* PdTi2Zr in P4/mmm: GGA-PBEsol volume 17.1 Å³ per atom
* Co4AgRuAl4 in P2/m: HSE06 (remark: doubtful) volume 13.8 Å³ per atom